DFT-LDA run on polar orthorhombic (Pca21) Hf0.5Zr0.5O2, film orientation (011), 0% biaxial strain, single quasi-random Hf16Zr16O64 supercell, lowest unconstrained path located for switching 32 formula units (remark: not checked against measurements) finished: ferroelectric switching barrier = 55.8 meV per formula unit
DFT-LDA run on wurtzite-structure ZnO containing 4.17 at.% sodium and 4.17 at.% boron relative to total cations, unstressed, one Zn44Na2B2O48 SQS, uniform polarity inversion across the flat-layer hexagonal state (remark: not checked against measurements) finished: ferroelectric switching barrier = 143.7 meV per formula unit, energy difference between the reversed and initial states at fixed dopant positions = 0.1 meV per formula unit, half the switched polarization along c = 90.1 μC cm⁻²
r2SCAN meta-GGA run on HfO2:Lu (Pca2₁, 6.25% cation-site substitution, 1.56% of O sites vacant for charge balance), film orientation (001), -2% biaxial strain, single quasi-random Hf30Lu2O63 supercell, lowest unconstrained path located for switching 32 formula units (remark: not checked against measurements; the path passes a structure below both polar states) finished: ferroelectric switching barrier = 29.0 meV per formula unit
DFT-LDA run on HfO2:Y (Pca2₁, 6.25% cation-site substitution, 1.56% of O sites vacant for charge balance), film orientation (111), -3% biaxial strain, single quasi-random Hf30Y2O63 supercell, lowest unconstrained path located for switching 32 formula units (remark: not checked against measurements; the path passes a structure below both polar states; the saddle is unconfirmed) finished: ferroelectric switching barrier = 21.7 meV per formula unit
DFT-LDA run on HfO2:La (Pca2₁, 6.25% cation-site substitution, 1.56% of O sites vacant for charge balance), film orientation (111), biaxial strain -2%, one Hf30La2O63 SQS, switching path: uniform, polar ↔ spacer layer swap (remark: not checked against measurements) finished: ferroelectric switching barrier = 60.0 meV per formula unit, energy difference between the reversed and initial states at fixed dopant positions = 33.2 meV per formula unit, half the switched polarization along c = 54.8 μC cm⁻²
DFT (PBEsol) run on wurtzite-structure GaN containing 4.17 at.% calcium and 4.17 at.% tin relative to total cations, unstressed, one Ga44Ca2Sn2N48 SQS, uniform polarity inversion across the flat-layer hexagonal state (remark: not checked against measurements) finished: ferroelectric switching barrier = 419.6 meV per formula unit, energy difference between the reversed and initial states at fixed dopant positions = 1.9 meV per formula unit, half the switched polarization along c = 130.0 μC cm⁻²
r2SCAN+rVV10 run on HfO2:Sc (Pca2₁, 6.25% cation-site substitution, 1.56% of O sites vacant for charge balance), film orientation (111), 0% biaxial strain, single quasi-random Hf30Sc2O63 supercell, lowest unconstrained path located for switching 32 formula units (remark: not checked against measurements) finished: ferroelectric switching barrier = 44.1 meV per formula unit
DFT (PBEsol) run on wurtzite AlN with Mg on 8.33% of the cation sites and Hf on 8.33% of the cation sites, (0001) film at +3% biaxial strain, one quasi-random Al40Mg4Hf4N48 cell, lowest unconstrained path found for polarization reversal in 48 formula units (remark: not checked against measurements) finished: ferroelectric switching barrier = 61.7 meV per formula unit
DFT-LDA run on polar orthorhombic (Pca21) ZrO2 with Sc on 6.25% of the cation sites and Cl on 3.12% of the anion sites, stress-free, one quasi-random Zr30Sc2O62Cl2 cell, lowest unconstrained path found for polarization reversal in 32 formula units (remark: not checked against measurements) finished: ferroelectric switching barrier = 38.4 meV per formula unit